Calculated properties

According to r2SCAN on r2SCAN+rVV10 geometries, intact adsorbed AlCl3 on amorphous SiO2 with 4.1 Si-CH3 groups/nm² (surface coverage 0.69 nm⁻²) (remark: one small patch, and a learned potential made the glass) has a change in the vacuum energy level from the adsorbate-free to the adsorbate-covered surface of 1.05 eV.